Simulation summary

With rev-vdW-DF2, we obtain for Nb2Si2Ge3C in Fmm2 a density of states at the Fermi level of 0.639 states/eV per atom.

With PW91, we obtain for CoCu<sub>3</sub>In<sub>4</sub> in No. 156 an electronic DOS in a window of about ±0.2 eV centered on the Fermi energy of 0.687 states/eV per atom, a near-E<sub>F</sub> spin polarization of -42.71 % and a maximum site-projected spin moment of 1.272 μ_B.